Simulation summary

Pt3In7 [#229], vanadium-for-In substitution (4-fold site), 1 in 28 / r2SCAN / lattice parameter a: 9.488 Å / mean dopant–neighbour distance over the 4 closest atoms: 2.801 Å / relative change in mean atomic volume: -0.494 %
Hf2PtSe3Te3 [#8] / HSE12s / theoretical direct band gap: 0.836 eV
Ba2Nb5O9 [#123], Ru-for-Nb substitution (Ru(Nb)) (5-fold site), 1 in 10 / r2SCAN / lattice parameter a: 4.168 Å / c: 12.22 Å / mean dopant–neighbour distance over the 5 closest atoms: 2.102 Å / relative change in mean atomic volume: -0.782 %
TiAlCoCu2 [Cmcm] / TM (remark: doubtful: it includes the strain energy of another functional's geometry) / mixing enthalpy with respect to I4/mmm Ti2CoCu2 and I4/mmm Al2CoCu2: -110.4 meV per atom
Li2Ta3N5 [C2/m], Nb substituting for Ta (site 2 of 3), 16.7% Nb / PBEsol / electronic DOS in a window of about ±0.4 eV centered on the Fermi energy: 0.166 states/eV per atom
CaPtSiGe2 [#107], (100) facet, 13.1 Å film / r2SCAN+SOC / electronic DOS in a window of about ±0.2 eV centered on the Fermi energy: 0.333 states/eV per atom
Cs2MnF2Cl4 [I4/mmm], (100) surface, 6.9 Å film / PBEsol / E_surf: 0.09 J/m²
Pd3Zn2O8 [C2/m], (110) surface, 10.0 Å film / rMS-RPBEl (remark: doubtful: it includes the strain energy of another functional's geometry) / E_surf: 1.04 J/m²
Hf4C2AsS [#187], (11-20) facet, 6.7 Å film / HSE06 (remark: doubtful: it includes the strain energy of another functional's geometry) / E_surf: 2.40 J/m²
LaCoNiAs2 [#119], (100) facet, 6.1 Å film / PBEsol / magnetic moment per atom: 0.00 Bohr magnetons per atom
ErNi4Cd [#216], Pd-for-Ni substitution (Pd(Ni)), 1 in 16 / PBEsol / electronic DOS in a window of about ±0.4 eV centered on the Fermi energy: 1.630 states/eV per atom / DOS spin polarization near E_F: -52.00 % / total magnetization of the cell: 12.06 μB / largest local magnetic moment (spin contribution): 2.629 μB
BaAg5Zn2 [#71], (010) facet, 7.6 Å film / HSE06 (remark: doubtful) / electronic DOS in a window of about ±0.2 eV centered on the Fermi energy: 0.446 states/eV per atom
Ge2SeTe, 2D slab / PBEsol (remark: doubtful) / ionization potential: 4.16 eV
Ba2Pt3PdGe4 [#115], neutral Ba vacancy defect (Vac(Ba)), 30-atom cell, from the pure elements / rMS-RPBEl (remark: doubtful: it includes the strain energy of another functional's geometry) / E_f: 3.47 eV
Ta3B4 [#71], Pb-for-Ta substitution (Pb(Ta)) (7-fold site), 1 in 15 / WC (remark: doubtful: it includes the strain energy of another functional's geometry) / ΔE_sub: 7.33 eV
Li2H6PtO6 [P-3], sheet, 1 layer / rev-vdW-DF2 / theoretical band-gap energy: 2.93 eV